Calculated properties

r²SCAN gives RuY₃Se₂ [Immm] a total magnetic moment per atom of 0.0 μ_B/atom.
r²SCAN+rVV10 gives Rb₃CsTe₃S₃ [P1] a total magnetic moment per atom of 0.0 μ_B/atom.
r²SCAN gives CoYTe [F-43m] a total magnetic moment per atom of 0.0 μ_B/atom.
r²SCAN+D4 predicts that ScSbTe₃ [R-3] has a total magnetic moment per atom of 0.0 μ_B/atom.
r²SCAN gives Ti₂ZrB₄C [R-3m] a total magnetic moment per atom of 0.0 μ_B/atom.
r²SCAN predicts that Ni3InGa2 [P-3m1] has a total magnetic moment per atom of 0.0 μ_B/atom.
r²SCAN gives TiBi₃O₇ [C222₁] (remark: the magnetic order is undecided) a total magnetic moment per atom of 0.0 μ_B/atom.
r²SCAN+rVV10 predicts that LaRh4Sn3Sb9 [R3] has a total magnetic moment per atom of 0.0 μ_B/atom.
GGA-PBEsol predicts that GaScSi [Cmcm] has a total magnetic moment per atom of 0.0 μ_B/atom.
r²SCAN gives Ti₃CN₂ [Immm] a total magnetic moment per atom of 0.0 μ_B/atom.
r²SCAN predicts that Al10Si2P7 [I-4m2] has a total magnetic moment per atom of 0.0 μ_B/atom.
r²SCAN gives KBaTiNbO6 [Pm] a total magnetic moment per atom of 0.0 μ_B/atom.
r²SCAN gives Nb₃SiC [Cmcm] a total magnetic moment per atom of 0.0 μ_B/atom.
r²SCAN predicts that NbBe₁₁LiO₁₃ [P3m1] has a total magnetic moment per atom of 0.0 μ_B/atom.
HSE predicts that Si₇P₈ [C2/m] has a total magnetic moment per atom of 0.0 μ_B/atom.
r²SCAN+rVV10 predicts that VTl₅O₅ [I-4] has a total magnetic moment per atom of 0.0 μ_B/atom.
r²SCAN+rVV10 gives ordered Cd₀.₈Zn₀.₂Te [R3m] a total magnetic moment per atom of 0.0 μ_B/atom.
HSEsol predicts that Y₂BaS₄ [Pnma] has a total magnetic moment per atom of 0.0 μ_B/atom.
r²SCAN+rVV10 gives CdPbSiS₄ [Ama2] a total magnetic moment per atom of 0.0 μ_B/atom.
r²SCAN+U gives TiMn₂O₆ [P4₂/mnm] a total magnetic moment per atom of 0.0 μ_B/atom.
r²SCAN+rVV10 predicts that Bi₂Sr₃O [Pbam] has a total magnetic moment per atom of 0.0 μ_B/atom.
r²SCAN predicts that Be₁₁Zn₃S₁₃ [P1] has a total magnetic moment per atom of 0.0 μ_B/atom.
r²SCAN+rVV10 predicts that Cs₂GeTe₃ [C2/m] has a total magnetic moment per atom of 0.0 μ_B/atom.
r²SCAN+U predicts that Sm2Gd2Cu2TiO10 [P21] (remark: 4f moments left out) has a total magnetic moment per atom of 0.0 μ_B/atom.